Calculated properties

crystal & symmetry & method & result \\
\hline
tetragonal GaInZnS₄ & I4̄ & SOGGA & harmonic average of the effective mass of holes over crystal directions 0.401 m_0 \\
YGaCO & R-3m & r²SCAN & harmonic average of the effective mass of holes over crystal directions 0.292 m_0 \\
tetragonal Cu₂CaSiS₄ & I4̄2m & r2SCAN+D3(BJ)-ATM & harmonic average of the effective mass of holes over crystal directions 0.870 m_0 \\
orthorhombic SnBaLi₂Te₂Se₂ & Fmm2 & r²SCAN & harmonic average of the effective mass of holes over crystal directions 0.683 m_0; modulus of rigidity (Hill average) 14.33 GPa; isotropic Young's modulus in the Voigt–Reuss–Hill (VRH) scheme 36.70 GPa; ν (Hill average) 0.281; v_L (polycrystal) 3.181 km s⁻¹ \\